Calculated properties

Br3 Cl2 O4 Y1 (P-1) | r²SCAN | optical dielectric constant: 4.55
Cu1 S8 Sb5 (P-1) | r²SCAN | optical dielectric constant: 11.61
BaBe2(PO4)2 (C2/c) | r²SCAN | optical dielectric constant: 2.52 | frequency of the softest optical mode at the Brillouin-zone center: 54 cm⁻¹ | max. Gamma-point phonon frequency (incl. LO/TO splitting): 1358 cm⁻¹
B2 Ba2 Mg1 S6 (R-3m) | HSE06 | optical dielectric constant: 4.62 | frequency of the softest optical mode at the Brillouin-zone center: -42 cm⁻¹ | max. Gamma-point phonon frequency (incl. LO/TO splitting): 904 cm⁻¹
Ge1 Pd1 S1 (Pca2<sub>1</sub>) | r²SCAN | optical dielectric constant: 21.54
Na2 S3 Sn1 (C2/c) | r²SCAN | optical dielectric constant: 5.28 | frequency of the softest optical mode at the Brillouin-zone center: 49 cm⁻¹ | max. Gamma-point phonon frequency (incl. LO/TO splitting): 332 cm⁻¹
CsKO (F-43m) | r²SCAN | optical dielectric constant: 3.50 | lowest optical phonon frequency: 124 cm⁻¹ | max. Gamma-point phonon frequency (incl. LO/TO splitting): 303 cm⁻¹ | ν(K) for oscillation in unison with its own images: 119 cm⁻¹
H4 I2 N1 Na1 (F-43m) | r²SCAN | optical dielectric constant: 3.36
BaB2O4 (Pbcn) | r²SCAN | optical dielectric constant: 2.66 | frequency of the softest optical mode at the Brillouin-zone center: 36 cm⁻¹ | max. Gamma-point phonon frequency (incl. LO/TO splitting): 1560 cm⁻¹
Al2 Mg1 Te4 (Fd-3m) | r²SCAN | optical dielectric constant: 8.11
Be1 Cl1 N3 (P2<sub>1</sub>/m) | r²SCAN | optical dielectric constant: 2.93
baddeleyite-type NbON | r²SCAN | optical dielectric constant: 9.40 | lowest optical phonon frequency: 152 cm⁻¹ | max. Gamma-point phonon frequency (incl. LO/TO splitting): 809 cm⁻¹ | maximum principal refractive index n<sub>max</sub>: 3.23 | largest principal Born effective charge of Nb: 7.51 e